Computed values

InGaZnO4 [P2/m], Sn on In's site next to a vacancy of In, Ga and Zn ordered in rows, charge -1, spin 1/2, on the In site with 6 O at a mean 2.19 Å and the In site with 6 O at a mean 2.19 Å, about C1 symmetry, nucleus: O with 1 Zn at 2.02 Å and 2 In at 2.23 Å, with the most spin; r2SCAN on HSE06 geometries; C$_{Q}$(¹⁷O) -12.3 MHz; site spin magnetisation (Voronoi-cell integration) 0.798 electrons